Computed values

O solute atom at the [001] symmetric tilt Σ5 (310) grain boundary in face-centred cubic Rh, most favorable segregation site, 1 solute per 0.91 nm²
functional: DFT-r2SCAN
distance from the O solute to the nearest Rh atom: 1.96 Å
Bader partial charge of the O impurity atom: -0.88 e
V$_{Vor}$(O solute): 10.6 Å³